Simulation summary

the reaction TiF2* + H* → TiF* + HF* on Al-terminated γ-TiAl(110)
functional: harmonic transition-state theory on rev-vdW-DF2
remark: this method missed its lab check on barriers; the saddle is only one stage's, and another may be higher; DFT didn't follow the whole path
log10 of the site-normalized forward rate constant in s⁻¹ at unit coverages, 200 °C: -15.1
log10 of the site-normalized forward rate constant in s⁻¹ at unit coverages, 300 °C: -9.8
log10 of the site-normalized forward rate constant in s⁻¹ at unit coverages, 400 °C: -6.0
300 °C reverse rate constant per site at unit coverages, log10(k/s⁻¹): 10.7

reaction AlH3(N(CH3)3)* → AlH3* + N(CH3)3* on Ru(0001) precovered with 13.8 Al per nm², 1.02 nm² of surface per periodic cell
functional: harmonic transition-state theory on r2SCAN+rVV10//rev-vdW-DF2
remark: the same calculation in rev-vdW-DF2 missed its lab check on clean surfaces' barriers; an adsorbed state may be short-lived; the surface itself rearranges; no saddle, as the path falls straight to the products; may be too fast, as any rise to the separated fragments isn't counted
log10 of the forward rate constant in s⁻¹ at 200 °C: 13.0
log10 of the forward rate constant in s⁻¹ at 300 °C: 13.1
log10 of the forward rate constant in s⁻¹ at 400 °C: 13.1

the reaction OH* → H* + O* on Mo/N-terminated β-Mo2N(001)
functional: harmonic transition-state theory on rev-vdW-DF2
remark: this method missed its lab check on barriers
log10 of the forward rate constant in s⁻¹ at 200 °C: 6.7
log10 of the forward rate constant in s⁻¹ at 300 °C: 7.9
log10 of the forward rate constant in s⁻¹ at 400 °C: 8.7
300 °C reverse rate constant per site at unit coverages, log10(k/s⁻¹): 3.2

decomposition SiClN(CH₃)₂* → SiN(CH₃)₂* + Cl* over Si-terminated PtSi(011), indexed with b < a < c
functional: harmonic transition-state theory on rev-vdW-DF2
remark: this method missed its lab check on barriers
log10 of the forward rate constant in s⁻¹ at 200 °C: 5.9
log10 of the forward rate constant in s⁻¹ at 300 °C: 7.3
log10 of the forward rate constant in s⁻¹ at 400 °C: 8.3
300 °C reverse rate constant per site at unit coverages, log10(k/s⁻¹): 5.0